Calculated properties

Q: What does r2SCAN meta-GGA give for LiFe(CN2)2 (Pnnm)?
A: The V/N is 10.4 Å^3/atom.

Task: estimate the DFT (PBEsol) result for LiMoN2 (lithium molybdenum nitride) (R3m).
Answer: V/N 9.5 Å^3/atom